Simulation summary

When C₇H₁₀NO₅P in #2 (at 2 GPa) is calculated with rVV10 (remark: without LO-TO splitting), the highest phonon wavenumber at q = 0 (without LO–TO splitting) is 3172 cm-1.
When RbYCl2Br2 in R3m is calculated with PET-OMat-S (machine-learned potential) (remark: without LO-TO splitting), the highest phonon wavenumber at q = 0 (without LO–TO splitting) is 236 cm-1.
We ran r²SCAN+D3(BJ) on C5H11NO2 in P21/c (at 6 GPa) (remark: without LO-TO splitting) and found that its highest phonon wavenumber at q = 0 (without LO–TO splitting) is 3553 cm-1.
We ran PET-OMat-S (machine-learned potential) on Sn₃Au₃AgIn₂ in #156 (remark: without LO-TO splitting) and found that its highest phonon wavenumber at q = 0 (without LO–TO splitting) is 139 cm-1.
We ran PET-MAD-S 1.6 (machine-learned potential) on CdPbSeTe in P4/nmm (remark: without LO-TO splitting) and found that its highest phonon wavenumber at q = 0 (without LO–TO splitting) is 190 cm-1.
When LuCa₃NP₂ in #71 is calculated with MACE-MPA-0+D3(BJ) (machine-learned potential) (remark: without LO-TO splitting), the highest phonon wavenumber at q = 0 (without LO–TO splitting) is 516 cm-1.
When C32H26P2O4 in P-1 is calculated with HSE06+D3(BJ) (remark: without LO-TO splitting), the highest phonon wavenumber at q = 0 (without LO–TO splitting) is 3264 cm-1.
We ran MACE-MPA-0 (machine-learned potential) on Co3Al2B2 in Cmmm (remark: without LO-TO splitting) and found that its highest phonon wavenumber at q = 0 (without LO–TO splitting) is 801 cm-1.
When C24H10F24N10Co2 in P-1 is calculated with r²SCAN+rVV10 (remark: without LO-TO splitting), the highest phonon wavenumber at q = 0 (without LO–TO splitting) is 3290 cm-1.
When PbSr₂O₄ in #139 is calculated with MACE-MPA-0+D3(BJ) (machine-learned potential) (remark: without LO-TO splitting), the highest phonon wavenumber at q = 0 (without LO–TO splitting) is 636 cm-1.
When ordered RbZn₁.₅Cd₂.₅PAs₂ in #42 is calculated with SevenNet-0 (machine-learned potential) (remark: without LO-TO splitting), the highest phonon wavenumber at q = 0 (without LO–TO splitting) is 211 cm-1.
When rock-salt TaC (-1.6% biaxial strain in the (001) plane) is calculated with r2SCAN (remark: without LO-TO splitting), the highest phonon wavenumber at q = 0 (without LO–TO splitting) is 590 cm-1.
We ran PET-OMat-S (machine-learned potential) on MgSc3Au2 in P4/mmm (remark: without LO-TO splitting) and found that its highest phonon wavenumber at q = 0 (without LO–TO splitting) is 258 cm-1.
We ran MACE-MPA-0 (machine-learned potential) on Zr₄Mg₅ in #139 (remark: without LO-TO splitting) and found that its highest phonon wavenumber at q = 0 (without LO–TO splitting) is 226 cm-1.
When C₅H₅ClISb in #11 is calculated with rVV10 (remark: without LO-TO splitting), the highest phonon wavenumber at q = 0 (without LO–TO splitting) is 3087 cm-1.
We ran PBEsol on Pt3Pd4 in R3 (remark: without LO-TO splitting) and found that its highest phonon wavenumber at q = 0 (without LO–TO splitting) is 211 cm-1.